DFT results

| Formula | Symmetry | Theory | Remark | Result |
|---|---|---|---|---|
| Na2Ba2UO2S4 | P-1, No. 2 | r²SCAN | - | single-crystal elastic constant C24 10.3 GPa; single-crystal elastic constant C25 3.7 GPa; single-crystal elastic constant C26 -6.2 GPa; single-crystal elastic constant C34 -0.9 GPa; single-crystal elastic constant C35 -7.4 GPa; single-crystal elastic constant C36 -7.7 GPa |
| ScZrAs2 | R-3m, No. 166 | r²SCAN | - | lightness (L*) 68; redness (a*) -3; CIELAB b* (+ yellow, − blue) -3; colour coordinate C* (CIELAB) 4 |
| Hf2FePdSb2 | I-42d, No. 122 | r²SCAN | - | electron DOS mass mde 1.6 m0; effective density of states at the conduction band edge at 300 K 5e+19 cm^-3; energy difference between the first and second conduction bands 0.00 eV; effective hole mass 1.7 m0; mdh* 5.2 m0; VB effective density of states at 300 K 2.9e+20 cm^-3 |
| Pb2CdUS6 | R3, No. 146 | r2SCAN+rVV10 | - | volume 25.3 Å³ per atom |
| C4H8N2O5 | Pnma, No. 62 | r2SCAN+rVV10 | - | energy separation between the two highest valence bands 0.00 eV |
| BaMg6In2 | P4/mmm, No. 123 | r²SCAN | - | Ba 5p orbital occupancy per atom 6.0; Ba 5p-band center vs. EF (occupied states) -13.83 eV; In 5s orbital occupancy per atom 1.5; In 5s-band center vs. EF (occupied states) -5.53 eV; In 5p orbital occupancy per atom 3.4; In 5p-band center vs. EF (occupied states) -1.80 eV |
| Rb3K(O2)3 | C2/c, No. 15 | r²SCAN | - | DOS at the Fermi level 0.56 per eV per atom |
| Zn3CoFe8O16 | P-4m2, No. 115 | r2SCAN+U | - | Pugh ratio (K/G) 2.47; speed of sound (longitudinal) 7.34 km s⁻¹; transverse speed of sound 3.76 km s⁻¹; Debye-averaged speed of sound 4.22 km s⁻¹; θD 568 K; minimum lattice thermal conductivity 1.7 W/mK |
| MgIn9Ga2 | P4/mmm | r²SCAN | - | imaginary part of the interband dielectric function at 0.5 eV 241; imaginary part of the interband dielectric function at 0.75 eV 116; imaginary part of the interband dielectric function at 1 eV 65; imaginary part of the interband dielectric function at 1.25 eV 52; imaginary part of the interband dielectric function at 1.5 eV 33; imaginary part of the interband dielectric function at 2 eV 15 |
| Ag7Sb | Fm-3m, No. 225 | r²SCAN | - | imaginary part of the interband dielectric function at 3 eV 5.7; imaginary part of the interband dielectric function at 5 eV 3.6 |
| SrLa2Ge6 | P6/mmm, No. 191 | r²SCAN | - | lightness (L*) 80; redness (a*) -1; CIELAB b* (+ yellow, − blue) 3; colour coordinate C* (CIELAB) 3 |
| Ru3Al2B2 | Cmmm, No. 65 | r²SCAN | - | B–B nearest-neighbor distance 1.80 Å; shortest Ru–B bond length 2.26 Å; shortest Ru–Al bond length 2.52 Å |
| Ca4Pd3Ag | P4/mmm, No. 123 | r²SCAN | - | average Bader volume per Ca atom 13.9 Å3; average Bader volume per Pd atom 31.0 Å3; average Bader volume per Ag atom 30.2 Å3 |
| CaPdBi | Pnma, No. 62 | r²SCAN | - | modulus of elasticity in shear 26.5 GPa; Young's modulus of elasticity 70.2 GPa; Poisson's ratio 0.32; density 8.14 g/cm^3; bulk modulus 63.5 GPa; universal elastic anisotropy index 0.24 |
| Mg2In5 | I4/mmm | r²SCAN | - | lightness (L*) 90; redness (a*) 0.00; CIELAB b* (+ yellow, − blue) -2; colour coordinate C* (CIELAB) 2 |
| CaCu4Al2 | I4/mmm, No. 139 | r²SCAN | metallic, and in good metals electrons carry most of the heat | electron thermal conductivity ke at 300 K (WF law) 78 W/mK; Pugh ratio (K/G) 2.03; speed of sound (longitudinal) 5.53 km s⁻¹; transverse speed of sound 3.02 km s⁻¹; Debye-averaged speed of sound 3.36 km s⁻¹; θD 407 K; minimum lattice thermal conductivity 1.1 W/mK |
| K2CaZr(C2O4)4·8H2O | I-4, No. 82 | r2SCAN+rVV10 shifted to the HSE06 gap | - | refractive index extrapolated to infinite wavelength 1.57; optical permittivity ε_opt 2.46; real part of the complex refractive index at 589 nm 1.58; zero-frequency electronic birefringence Δn(0) 0.009; Δn at 589 nm 0.013; Abbe number 49 |
| SrCa2S3 | P-3m1, No. 164 | HSE | - | computed direct gap Eg^dir 4.16 eV; computed band gap with SOC 3.36 eV |
| tetragonal As2O5 | - | r²SCAN | - | in-plane (ab) hole effective mass 6.5 m0; effective mass of holes in the c direction 3.5 m0 |
| SrAg2AuIn | Imm2, No. 44 | r²SCAN | - | DOS at the Fermi level 0.32 per eV per atom |
| Na3LaPu2Te6 | C2/m, No. 12 | r2SCAN+rVV10 | - | electron DOS mass mde 10 m0; effective density of states at the conduction band edge at 300 K 8.2e+20 cm^-3; E(next same-spin CB) − E(lowest CB) 0.00 eV; absolute energy difference between the majority- and minority-spin conduction band edges 0.97 eV; effective hole mass 0.49 m0; mdh* 0.40 m0 |
| Mg3Ni2PtIn3 | P-62m | r²SCAN | - | N(EF) with SOC 0.36 per eV per atom |
| NiCu4Zn5 | P4/mmm, No. 123 | r²SCAN | - | worst-axis ρ0λ 9.49 ×10⁻¹⁶ Ω m² |
| Nb2O3F3 | R-3m | r²SCAN | - | single-crystal elastic constant C11 250 GPa; single-crystal elastic constant C12 95.2 GPa; single-crystal elastic constant C13 132 GPa; single-crystal elastic constant C33 188 GPa; single-crystal elastic constant C44 116 GPa; single-crystal elastic constant C14 -61.4 GPa |